r2SCAN with a full core hole run on amorphous mixed oxide of indium, gallium and zinc in the atomic proportions 2:1:3, O atom (neighbours Zn at 2.02 Å (which has 5 O), Ga at 2.07 Å (5 O), In at 2.15 Å (5 O), In at 2.25 Å (6 O)), quenched structure 2, no defects, broadening of 1 eV, energy axis shifted so the ZnO peak matches experiment (remark: such values missed their lab check; a learned potential made the glass) finished: O K-edge absorption onset at a cross section of 0.25 Mb = 531.81 eV, center of gravity of the O K-edge absorption from 528 to 548 eV = 538.32 eV, position of the 1st of 3 absorption peaks at the O K edge = 534.4 eV, O K-edge NEXAFS peak energy (2nd peak out of 3) = 537.9 eV, O K-edge absorption peak energy (3rd of 3 peaks) = 541.2 eV
r2SCAN-D4/SMD//B3LYP-D4 run on the aqueous cleavage of the Si-O bond of Si(OH)3-OGa(OH)2(H2O) (a cluster model of a silicate of Ga) by HF with H3O⁺, 3 further explicit waters, etchant at 1 mol/L, its parts already together, associative path (remark: this method missed its lab check; includes the metal's uptake of water; the metal may hold too few waters; forms with a further bridge, which can be much lower, were left out) finished: relative Gibbs energy of intermediate 3 (adduct, 25 °C, separated reactants = 0) = -20.9 kJ/mol, free energy of the H-transfer transition state TS4 relative to the isolated reactants at 25 °C = -14.0 kJ/mol, ΔG for forming the fourth intermediate, an adduct, from the isolated reactants at 25 °C = -41.6 kJ/mol, relative Gibbs energy of transition state 5 (Si–O scission, 25 °C, separated reactants = 0) = -15.3 kJ/mol, relative Gibbs energy of the post-reaction complex (25 °C, separated reactants as zero) = -46.5 kJ/mol
ωB97M(2) with measured sublimation enthalpies and rev-vdW-DF2's formation energy of the solid run on reaction Ru(CO)4(g) + Al(CH3)3(g) → RuAl(s) + 3/2 C2H6(g) + 4 CO(g) (remark: the same calculation in ωB97M-V missed its lab check) finished: reaction enthalpy ΔH at T = 298 K = -1.07 eV
RPBE//r2SCAN+rVV10 run on F-containing a-Al2O3 with 7.2 HF/nm² adsorbed (rearranged structure), simulation cell with a 1.11 nm² cross-section parallel to the surface (remark: a rebuilt layer, which a real surface needn't reach; one patch of a glass that a learned potential made) finished: ΔV_vac relative to the unmodified surface, referenced to the bulk-like potential in the slab interior = -0.71 eV
r2SCAN+rVV10 run on α-cristobalite SiO2(101) with 4.9 single silanols per nm², band of the antisymmetric C-H stretch of CH3 bonded to C (2 modes per cell) at the reacting site after the step O-MoCl4* + AlEt3 → O-MoEtCl3* + AlEt2Cl (earlier: MoCl5 binds at O-H and loses Cl as HCl), 1.6 nm² cell (remark: such values missed their lab check in r2SCAN+rVV10; the product may have lower forms) finished: harmonic band position averaged over modes with intensities as weights = 3086 cm^-1, anharmonic wavenumber ν̃_anh (Morse approximation) = 2956 cm^-1, harmonic wavenumber after deuteration (H → D) = 2282 cm^-1
r2SCAN + T-matrix run on B1 magnesia, As_Mg, charge state q = 0, spin S = 1/2 (remark: not checked against measurements; leaves out scattering by the defect's spin or reorientation) finished: frequency of the lowest phonon-scattering resonance, sharp or broad, determined from scattering phase shifts = 3.0 THz
rev-vdW-DF2 run on out-of-plane pair of neighboring Cl_S substitutions in unsupported monolayer 2H-WS2 (remark: not checked against measurements) finished: binding energy Eb for neutral pair from neutral constituents (positive means attraction) = 0.52 eV
GGA-PBEsol run on monoclinic (P21/c) HfO2 with Nd on 6.25% of the cation sites and compensating vacancies on 1.56% of the O sites, clamped to the polar phase's (001) plane at 0% biaxial strain, in its own lowest orientation, one quasi-random Hf30Nd2O63 cell (remark: not checked against measurements) finished: total energy difference with respect to the Pca2_1 ferroelectric film = -31.9 meV per formula unit
r²SCAN run on Ru (P63/mmc), free-standing 2.99 nm thick (0001) film, 14 atomic layers, with 7.9 F atoms/nm² adsorbed in an ordered layer on the top face finished: relaxed interlayer distance between layers 1 and 2 from the top = 2.028 Å, relaxed interlayer distance between layers 2 and 3 from the top = 2.151 Å, relaxed interlayer distance between layers 3 and 4 from the top = 2.152 Å
HSE06 on r2SCAN+rVV10 geometries run on Be-substituted wurtzite ZnO (25% cation-site substitution), (0001) thin film, in-plane biaxial strain +1%, one Zn36Be12O48 quasirandom supercell, homogeneous ferroelectric switching along the path through the planar h-BN-like configuration (remark: not checked against measurements) finished: energy barrier for polarization reversal = 208.8 meV per formula unit
r²SCAN run on amorphous In-Ga-Zn oxide (In:Ga:Zn = 2:1:1), In atom (bonded to 6 O; 3.89 Å from the defect) at an O vacancy with one H 2.6 Å away (charge -1; as H on metal; the missing O was bonded to 2 In and 2 Zn; the metals nearest to the vacant site are Zn at 1.6 Å, In at 1.9 Å, In at 2.1 Å, Zn at 2.5 Å and Zn at 3.5 Å) (remark: not checked against measurements; a learned potential made the glass; metals trap two of the electrons, and in HSE06 such forms are almost never as stable as charge +1; without the cell's charged background, about 0.2 eV higher per unit of positive charge; with the core hole its sign may differ) finished: In 1s XPS binding energy shift (initial-state approximation) referenced to the mean of all In sites in the defect-free film = 0.04 eV, defect-induced initial-state shift in the In 1s binding energy of the same atom = -0.09 eV
r2SCAN+rVV10 run on a-GeSe, reaction Ge-Ge + HF → Ge-F + H-Ge of one molecule with one Ge-Ge bond, at one 2.62 Å bond picked for a low transition state, with the attacked Ge bonded to 2 Se and 2 Ge, and the leaving Ge to 1 Se and 2 Ge at angles of 81° and 101° to the bond, at the transition state (remark: a learned potential made the glass; other bonds change too) finished: imaginary wavenumber ν̃‡ with the spectator glass atoms fixed = 445 cm^-1, distance d between the Ge at the site of attack and the leaving Ge = 3.03 Å, distance from the molecule-derived F to the attacked Ge site = 2.63 Å, interatomic distance between the reacting molecule's F and the migrating H = 1.31 Å, d(Ge_leaving–H_transferred) = 1.67 Å
GGA-PBEsol run on cadmium-doped ZnO, hexagonal BN-like polymorph with planarity enforced, 25% cation-site doping, wz (0001) in-plane lattice, ε∥ = +1%, 1 SQS, Zn36Cd12O48 (remark: not checked against measurements) finished: a = 3.354 Å, lattice constant c = 4.934 Å
TASK run on near-interfacial oxygen vacancy in the SiO2/Si(001) system, z = 0.3 Å into Si, with z = 0 at interface 1 (remark: one site in one model; one charge is only metastable; the same calculation in HSE06 missed its lab check) finished: +1/0 trap level above the silicon valence band edge = -2.90 eV
HSE06 on r2SCAN geometries run on amorphous In-Ga-Zn oxide (In:Ga:Zn = 1:4:1), O atom (bonded to 1 In, 1 Ga and 1 Zn at 1.86 to 2.06 Å), defect-free, quenched sample 7 (remark: such values missed their lab check; a learned potential made the glass; the sign means little, as η is near 1) finished: ¹⁷O NMR quadrupolar coupling parameter C_Q = 4.07 MHz
r2SCAN on HSE06 geometries run on monoclinic ZrO2 (P21/c), Sc on Zr's site next to Ti on Zr's site, charge 0, spin 1/2, about C1 symmetry, nucleus: Zr with 7 O at 2.06 to 2.26 Å, 2.26 Å from the atom with the most spin (remark: a lower, rearranged state exists) finished: ⁹¹Zr quadrupole coupling constant CQ = -31.9 MHz, integrated spin magnetization in the atom's Voronoi volume = -0.013 electrons
r²SCAN run on amorphous Ga2O3, O atom (bonded to 3 Ga; 2.67 Å from the defect) (the higher in coupling of 2 such) at an O vacancy holding two H (charge 0; as two H on metals; the missing O was bonded to 3 Ga; nearest metals Ga at 1.8 Å, Ga at 1.9 Å, Ga at 2.0 Å, Ga at 2.8 Å and Ga at 3.2 Å) (remark: such values missed their lab check; a learned potential made the glass) finished: ¹⁷O NMR quadrupolar coupling parameter C_Q = 7.26 MHz, quadrupole asymmetry parameter η = 0.44
HSE run on near-interface O vacancy at SiO2 on fully relaxed Si0.25Ge0.75(001), at a depth of 0.0 Å in amorphous SiO2 from interface 1, 2-fold coordinated by Si (remark: one site in one model; one charge is only metastable; this method missed its lab check; includes rebonding) finished: Franck–Condon (vertical) charge transition level, -1 → 0, above the Si0.25Ge0.75 valence band edge = 0.14 eV, relaxation energy after the vertical transition from charge -1 to 0 = 3.17 eV, mass-weighted distortion ΔQ (0/-1) = 8.8 amu^½ Å
HSE06 ΔSCF run on Si0.5Ge0.5(001) channel strained to Si with HfO2/SiO2 as gate dielectric, O atom (bonded to 2 Si at 1.65 to 1.66 Å with an angle of 139°; 2.3 Å from the defect's centre; 0.1 Å into the Si0.5Ge0.5 from the Si0.5Ge0.5/SiO2 interface at the channel's upper face) at a Si dangling bond (backed by one Ge, one O and one Si) with added Cl (charge 0; 0.2 Å into the Si0.5Ge0.5 from the Si0.5Ge0.5/SiO2 interface at the channel's upper face) in a stack (remark: atoms' shifts narrowly missed their lab check; one small model of the interface; the alloy is an ordered stand-in) finished: O 1s binding energy shift with respect to the same atom without the defect = 0.16 eV
r²SCAN run on monoclinic HfO2 (P21/c), In on Hf's site next to S on O's site, charge +1, on the O site with 3 Hf at 2.04 to 2.14 Å, atom: In with 6 O at 2.05 to 2.47 Å and 1 S at 2.42 Å, part of the defect finished: ground-state Bader charge of In = 1.90 e
r2SCAN+rVV10 run on Y-doped polar orthorhombic HfO2 (Pca2₁) with Y on 12.5% of cation sites and charge-compensating vacancies on 3.12% of O sites, ε = -2% (biaxial), (001) film, Hf28Y4O62 SQS supercell, uniform P reversal, spacer and polar layers trading places (remark: this method missed its lab check; includes an atom's hop to another site; real films switch at far lower fields) finished: intrinsic switching field from the maximum slope of the energy path, forward = 11.8 MV/cm, intrinsic Ec from the steepest slope of the path (backward) = 4.1 MV/cm
r2SCAN-D4//ωB97X-D3(BJ) run on addition reaction CrO2Cl2 + SiH2Cl2 → CrO(SiH2ClO)Cl3 in the gas phase (remark: not checked against measurements) finished: enthalpy change of the reaction at 298 K = 57.3 kJ/mol
r²SCAN run on amorphous oxide of In and Ga in the atomic ratio 1:5, 15 O atoms (those within 4 Å of the defect) at an O vacancy holding one H (charge +1; as H on metal; the missing O was bonded to 3 Ga; nearest metals Ga at 1.8 Å, Ga at 2.0 Å, Ga at 2.1 Å, Ga at 3.1 Å and Ga at 3.6 Å) (remark: not checked against measurements; a learned potential made the glass; without the cell's charged background, about 0.2 eV higher per unit of positive charge) finished: average initial-state O 1s core-level binding energy shift relative to the same atoms in the defect-free structure = -0.06 eV
r2SCAN with a full core hole run on a-InGaZnO4 at a low density of 5.53 g/cm³, O atom (of a hydroxyl; neighbours In at 2.18 Å (which has 5 O), In at 2.30 Å (5 O), In at 2.35 Å (6 O); H at 0.977 Å; 0.98 Å from the defect) at interstitial H (charge +1; as a hydroxyl; nearest metals In at 2.6 Å, In at 2.6 Å, In at 2.7 Å, Ga at 2.8 Å and Ga at 2.8 Å), broadening of 1 eV, energy axis shifted so the ZnO peak matches experiment (remark: such values missed their lab check; a learned potential made the glass; includes a lasting rearrangement of the glass) finished: O K-edge absorption onset at a cross section of 0.25 Mb = 533.24 eV, center of gravity of the O K-edge absorption from 528 to 548 eV = 539.20 eV, position of the 1st of 3 absorption peaks at the O K edge = 536.1 eV, O K-edge NEXAFS peak energy (2nd peak out of 3) = 538.6 eV, O K-edge absorption peak energy (3rd of 3 peaks) = 546.6 eV